Calculated properties

r2SCAN run on amorphous phase of InGaZnO4 (270 K/ps quench), In atom (bonded to 6 O; 3.98 Å from the defect) at interstitial H (charge -1; as H on metal; nearest metals Zn at 1.6 Å, Zn at 2.0 Å, In at 2.7 Å, Ga at 2.8 Å and Zn at 3.1 Å) (remark: not checked against measurements; a learned potential made the glass; usually not the lowest form at this charge; includes a lasting rearrangement of the glass; without the cell's charged background, about 0.2 eV higher per unit of positive charge; with the core hole its sign may differ) finished: initial-state In 1s core-level shift (CLS) from the mean In binding energy in the defect-free film = -0.11 eV, change in the atom's initial-state In 1s binding energy on introducing the defect = -0.06 eV